Computed values

With r²SCAN, we obtain for ScPtSi2 (Cmcm) a stiffness coefficient c11 of 173 GPa, a stiffness coefficient c12 of 88.3 GPa, a stiffness coefficient c13 of 109 GPa, a stiffness coefficient c22 of 281 GPa, a stiffness coefficient c23 of 151 GPa and a stiffness coefficient c33 of 191 GPa.

Calculations on orthorhombic Ru6Al5P (Immm) with r²SCAN yield a stiffness coefficient c11 of 396 GPa, a stiffness coefficient c12 of 153 GPa, a stiffness coefficient c13 of 149 GPa, a stiffness coefficient c22 of 388 GPa, a stiffness coefficient c23 of 146 GPa and a stiffness coefficient c33 of 395 GPa.

With r²SCAN, we obtain for YMg2Ru (Cmcm) a stiffness coefficient c44 of 32.9 GPa, a stiffness coefficient c55 of 55.7 GPa and a stiffness coefficient c66 of 35.6 GPa.

With r²SCAN, we obtain for La2Cu4AuGe3 (P-4m2) a stiffness coefficient c11 of 165 GPa, a stiffness coefficient c12 of 51.4 GPa, a stiffness coefficient c13 of 87.9 GPa, a stiffness coefficient c33 of 147 GPa, a stiffness coefficient c44 of 42.1 GPa and a stiffness coefficient c66 of 33.0 GPa.

With r²SCAN, we obtain for rhombohedral Ag2FeSn3Se8 (R-3m) a stiffness coefficient c11 of 99.8 GPa, a stiffness coefficient c12 of 50.2 GPa, a stiffness coefficient c13 of 37.2 GPa, a stiffness coefficient c33 of 87.2 GPa, a stiffness coefficient c44 of 16.1 GPa and a stiffness coefficient c14 of 8.4 GPa.

With r²SCAN, we obtain for monoclinic Ca3Zn4Al7 (C2/m) a stiffness coefficient c44 of 55.1 GPa, a stiffness coefficient c55 of 37.6 GPa, a stiffness coefficient c66 of 42.5 GPa, a stiffness coefficient c15 of 3.4 GPa, a stiffness coefficient c25 of -3.4 GPa and a stiffness coefficient c35 of 1.3 GPa.

With r²SCAN, we obtain for Au2In3Ga (P-4m2) a stiffness coefficient c11 of 104 GPa, a stiffness coefficient c12 of 54.6 GPa, a stiffness coefficient c13 of 59.3 GPa, a stiffness coefficient c33 of 93.9 GPa, a stiffness coefficient c44 of 22.0 GPa and a stiffness coefficient c66 of 17.2 GPa.

With r²SCAN, we obtain for tetragonal CaIr2Al2 (P4/nmm) a stiffness coefficient c11 of 190 GPa, a stiffness coefficient c12 of 83.7 GPa, a stiffness coefficient c13 of 108 GPa, a stiffness coefficient c33 of 182 GPa, a stiffness coefficient c44 of 37.7 GPa and a stiffness coefficient c66 of 51.6 GPa.

With r²SCAN, we obtain for orthorhombic Sr2Cu3O5 (Cmmm) a stiffness coefficient c44 of 23.9 GPa, a stiffness coefficient c55 of 41.9 GPa and a stiffness coefficient c66 of 109 GPa.

Calculations on monoclinic LaCuMgSe3 (P21/m) with r²SCAN yield a stiffness coefficient c44 of 30.3 GPa, a stiffness coefficient c55 of 31.0 GPa, a stiffness coefficient c66 of 35.2 GPa, a stiffness coefficient c15 of -9.6 GPa, a stiffness coefficient c25 of -3.3 GPa and a stiffness coefficient c35 of -7.3 GPa.

Calculations on Cr4Ga2CN (P-3m1) with r²SCAN yield a stiffness coefficient c11 of 264 GPa, a stiffness coefficient c12 of 70.1 GPa, a stiffness coefficient c13 of 85.1 GPa, a stiffness coefficient c33 of 284 GPa, a stiffness coefficient c44 of 121 GPa and a stiffness coefficient c14 of -6.6 GPa.

With r2SCAN+rVV10, we obtain for monoclinic CaLa5Te6 (C2/m) a stiffness coefficient c44 of 47.5 GPa, a stiffness coefficient c55 of 47.7 GPa, a stiffness coefficient c66 of 30.1 GPa, a stiffness coefficient c15 of -25.2 GPa, a stiffness coefficient c25 of 25.6 GPa and a stiffness coefficient c35 of -0.3 GPa.

Calculations on orthorhombic HfRh6In5 (Cmmm) with r²SCAN yield a stiffness coefficient c44 of 91.9 GPa, a stiffness coefficient c55 of 86.7 GPa and a stiffness coefficient c66 of 81.3 GPa.

With r²SCAN, we obtain for M'-lutetium tantalate a stiffness coefficient c11 of 335 GPa, a stiffness coefficient c12 of 76.4 GPa, a stiffness coefficient c13 of 127 GPa, a stiffness coefficient c22 of 132 GPa, a stiffness coefficient c23 of 79.2 GPa and a stiffness coefficient c33 of 343 GPa.

Calculations on Ti5B2Te (I4/mcm) with r²SCAN yield a stiffness coefficient c11 of 276 GPa, a stiffness coefficient c12 of 87.6 GPa, a stiffness coefficient c13 of 97.9 GPa, a stiffness coefficient c33 of 205 GPa, a stiffness coefficient c44 of 97.6 GPa and a stiffness coefficient c66 of 82.6 GPa.

With r2SCAN+rVV10, we obtain for triclinic Cs2Cu2Sb2Se5 (P-1) a stiffness coefficient c45 of 1.7 GPa, a stiffness coefficient c46 of -1.2 GPa and a stiffness coefficient c56 of -0.9 GPa.

With r²SCAN, we obtain for monoclinic Cu3S2F2 (P21/c) a stiffness coefficient c44 of 19.2 GPa, a stiffness coefficient c55 of 21.9 GPa, a stiffness coefficient c66 of 11.9 GPa, a stiffness coefficient c15 of -9.4 GPa, a stiffness coefficient c25 of 8.8 GPa and a stiffness coefficient c35 of -18.1 GPa.

With r²SCAN, we obtain for orthorhombic Pd4PtIn (Cmmm) a stiffness coefficient c44 of 84.9 GPa, a stiffness coefficient c55 of 57.7 GPa and a stiffness coefficient c66 of 83.3 GPa.

Calculations on Rh4SnAs3 (Pm) with r²SCAN yield a stiffness coefficient c46 of 1.7 GPa.

Calculations on monoclinic FeTe3O7Cl (P21/c) with r2SCAN+U+rVV10 yield a stiffness coefficient c46 of 0.5 GPa.

Calculations on orthorhombic Ba2CaCrN4 (Pmmn) with r²SCAN (remark: elastically unstable) yield a stiffness coefficient c44 of -44.7 GPa, a stiffness coefficient c55 of 16.9 GPa and a stiffness coefficient c66 of 49.1 GPa.

With r2SCAN+U, we obtain for triclinic SrCaNi(PO4)2 (P-1) a stiffness coefficient c11 of 138 GPa, a stiffness coefficient c12 of 56.0 GPa, a stiffness coefficient c13 of 67.8 GPa, a stiffness coefficient c22 of 151 GPa, a stiffness coefficient c23 of 51.9 GPa and a stiffness coefficient c33 of 143 GPa.

Calculations on monoclinic Cu2HgSnTeSe3 (Cm) with r2SCAN+rVV10 yield a stiffness coefficient c46 of -0.6 GPa.

Calculations on Li8TaO6 (P-1) with r²SCAN yield a stiffness coefficient c24 of -1.7 GPa, a stiffness coefficient c25 of -19.4 GPa, a stiffness coefficient c26 of -4.6 GPa, a stiffness coefficient c34 of 2.6 GPa, a stiffness coefficient c35 of -12.2 GPa and a stiffness coefficient c36 of 3.4 GPa.